Calculations on PdY (space group Pnma) with r2SCAN (remark: metallic, and in good metals electrons carry most of the heat) yield an electronic thermal conductivity from the Wiedemann–Franz law at room temperature of 27.00 W/m-K, an average sound velocity vm of 2.18 km s⁻¹, a highest acoustic velocity v_max over all propagation directions of 4.47 km s⁻¹, a speed of the slowest acoustic mode in its slowest direction of 1.60 km s⁻¹, a characteristic acoustic impedance of the polycrystalline material of 30.3 MRayl and a minimum lattice thermal conductivity at room temperature (Cahill model) of 0.54 W/m-K.